First-principles data

compound & symmetry & system & method & electronic density of states near the Fermi level (within about 0.2 eV) [states/eV per atom] \\
\hline
ZnY6Se5 & C2/m & (010) surface plane, 12.1 Å slab & DFT-HSE06 & 0.374 \\
MoHfTi2C4 & C2/m & (010) surface plane, 4.6 Å slab & DFT-PBEsol & 0.485 \\